DFT results

RPBE run on fluorite CoSi2 Σ11 (113)[1-10] symmetric tilt boundary with Mo replacing Co, GB solute coverage = 1.07 atoms nm⁻² (remark: not checked against measurements) finished: segregation energy at the most favorable site relative to the corresponding bulk CoSi2 site, negative if segregating = -1.51 eV